DFT results

We ran GGA-PBEsol on the band of the Al-O stretch of OH bonded to Al (5 modes per cell) on OH-terminated α-Al2O3(1-102) with 4.1 terminal OH nm⁻² and 4.1 bridging OH nm⁻² (lateral cell size 1.2 nm²) (remark: such values missed their lab check in r2SCAN+rVV10) and found that its intensity-weighted average harmonic wavenumber is 646 cm⁻¹.
When a N-for-O substitution complexed with an Al-site vacancy in rhombohedral AlLaO3 (charge +2, C1 symmetry, local vibrational mode: the 2nd highest of 3 found about its light atoms, an asymmetric O-N-O stretch) is calculated with r²SCAN (remark: its lab check passed, but had no case like this), the harmonic wavenumber ν̃ is 1197 cm⁻¹, the ν̃_harm (¹⁴N → ¹⁵N at the defect's N) is 1172 cm⁻¹ and the harmonic vibrational frequency with ¹⁸O substituted for ¹⁶O at an O site 1.27 Å from the defect N atom is 1178 cm⁻¹.
We ran r²SCAN on the N self-interstitial complexed with the N self-interstitial in AlN (charge -1, C1 symmetry, local vibrational mode: the 3rd highest of 3 found about its light atoms) (remark: the defect has a further local mode, which wasn't calculated) and found that its harmonic wavenumber ν̃ is 989 cm⁻¹ and its harmonic frequency with ¹⁵N substituted for ¹⁴N at both N atoms of the defect is 977 cm⁻¹.
We ran rev-vdW-DF2 on the band of the W-C stretch of CH bonded to two C and W (mixed with the skeletal bend at CH bonded to two C and W; skeletal bend at C bonded to two C, N and two W; the higher in wavenumber of 2 such; one mode per cell) at the reacting site after the step aniline → NHPh* + H* (aniline dissociates at a bond to H) on pristine W(110) slab (lateral cell size 1.1 nm²) (remark: such values missed their lab check in r2SCAN+rVV10; the product may have lower forms) and found that its band position (harmonic approximation) is 524 cm⁻¹.
We ran PBEsol at r2SCAN's lattice on Si on C's site next to Si on C's site in 4H-SiC (space group P63mc) (4H polytype, charge +2, Cs symmetry, local vibrational mode: the highest of 3, in a phonon gap) (remark: its lab check passed, but had no case like this) and found that its harmonic wavenumber ν̃ is 648 cm⁻¹.
When the band of the antisymmetric Ge-H stretch of GeH3 bonded to Si (4 modes per cell) at the reacting site after the step Ge2H6(g) → GeH3* + GeH3* (at two neighbouring top atoms (bare Si and bare Si)) on H-terminated Si(111) (apart from the reaction site) (lateral cell size 1.2 nm²) is calculated with r2SCAN+rVV10 (remark: the product may have lower forms), the intensity-weighted average harmonic wavenumber is 2141 cm⁻¹, the anharmonic wavenumber ν̃_anh (Morse approximation) is 2064 cm⁻¹ and the harmonic frequency with H replaced by D is 1526 cm⁻¹.
We ran r2SCAN+rVV10 on a loss peak (mostly the O-H stretch of OH bonded to Hf and two Zr) in the infrared difference spectrum (after less before, reacting groups only, field normal to the surface, 20 cm-1 line width) of the step O-HfCl3* + H2O → O-HfCl2(OH)* + HCl (earlier: HfCl4 binds at O-H and loses Cl as HCl) on (-111) facet of monoclinic ZrO2 hydroxylated to 4.5 bridging OH sites per nm² (lateral cell size 1.3 nm²) (remark: such values missed their lab check in r2SCAN+rVV10; the product may have lower forms) and found that its band position (harmonic approximation) is 3717 cm⁻¹.
We ran rev-vdW-DF2 on the band of the scissor of CH2 bonded to C and Ga (2 modes per cell) at the reacting site after the step O-H* + GaEt3 → O-GaEt2* + C2H6 on hydroxylated monoclinic HfO2(-111) slab carrying 2.3 bridging and 2.3 terminal OH groups per square nanometer (lateral cell size 1.3 nm²) (remark: such values missed their lab check in r2SCAN+rVV10; the product may have lower forms) and found that its intensity-weighted average harmonic wavenumber is 1397 cm⁻¹.
When the band of the rock of CH3 bonded to N (the highest in wavenumber of 4 such; one mode per cell) at the reacting site before the step NMe2* → MeN=CH2* + H* (earlier: NMe2 is adsorbed alone) on pristine Mo(110) slab (lateral cell size 1.1 nm²) is calculated with r2SCAN+rVV10 (remark: such values missed their lab check in r2SCAN+rVV10), the band position (harmonic approximation) is 1195 cm⁻¹ and the harmonic frequency with H replaced by D is 1061 cm⁻¹.
When antisite Si on the Hf sublattice complexed with a Hf-site vacancy in HfSiO4 (space group I4_1/amd) (charge -4, C2 symmetry, local vibrational mode: the highest of 3 found about its light atoms, in a phonon gap) is calculated with HSE06 at r2SCAN's lattice (remark: its lab check passed, but had no case like this), the harmonic wavenumber ν̃ is 787 cm⁻¹.
When a S-site vacancy complexed with the H interstitial in molybdenite (MoS2) (space group P6_3/mmc) (2H polytype, at the measured lattice, charge +1, C3v symmetry, local vibrational mode: the highest of 2) is calculated with RPBE, the harmonic wavenumber ν̃ is 1036 cm⁻¹.
We ran r2SCAN+rVV10 on the band of the umbrella of CH3 bonded to C (mixed with the wag of CH2 bonded to C and N; 4 modes per cell) at the reacting site after the step Hf(NEtMe)4 → Hf(NEtMe)3* + NEtMe* on clean Ge(100)-p(2×2) with buckled dimers (lateral cell size 1.3 nm²) (remark: the product may have lower forms) and found that its intensity-weighted average harmonic wavenumber is 1390 cm⁻¹.
When the band of the symmetric Co-Mo stretch of Mo bonded to Cl, four Co and two O (mixed with the motion of the slab's own bonds; one mode per cell) at the reacting site after the step MoO2Cl2 → MoO2Cl* + Cl* on pristine Co(0001) slab (lateral cell size 0.8 nm²) is calculated with rev-vdW-DF2 (remark: such values missed their lab check in r2SCAN+rVV10; the product may have lower forms; less sure, as it couples to atoms that were held), the band position (harmonic approximation) is 302 cm⁻¹.
When the band of the bend of OH bonded to Si (mixed with the Si-O stretch of OH bonded to Si; 2 modes per cell) at the reacting site before the step O-H* + O-HfI3* → (O)2HfI2* + HI (earlier: HfI4 binds at O-H and loses I as HI) on amorphous SiO2 surface with 4.1 OH groups per nm² (lateral cell size 1.5 nm²) is calculated with r2SCAN+rVV10 (remark: such values missed their lab check in r2SCAN+rVV10; one small patch, and a learned potential made the glass), the intensity-weighted average harmonic wavenumber is 910 cm⁻¹.
When the band of the skeletal bend at Si bonded to two C, N and O (mixed with the skeletal bend at N bonded to two C and Si; In-O stretch of OH bonded to Ga and In; one mode per cell) at the reacting site before the step O-H* + O-SiMe2(NMe2)* → (O)2SiMe2* + HNMe2 (earlier: SiMe2(NMe2)2 binds at O-H and loses NMe2 as HNMe2) on amorphous InGaZnO4 with 6.9 OH per nm² (1.2 nm² cell) is calculated with rev-vdW-DF2 (remark: such values missed their lab check in r2SCAN+rVV10; one small patch, and a learned potential made the glass; less sure, as it couples to atoms that were held), the band position (harmonic approximation) is 352 cm⁻¹.
We ran GGA-PBEsol on the band of the C-H stretch of CH3 bonded to N (the lower in wavenumber of 2 such; one mode per cell) at the reacting site after the step SiMe3(NMe2) → SiMe3* + NMe2* on Ru(0001) + 1/4 ML O (hcp hollows, 2×2) (lateral cell size 1.0 nm²) (remark: such values missed their lab check in r2SCAN+rVV10; the product may have lower forms) and found that its band position (harmonic approximation) is 2386 cm⁻¹.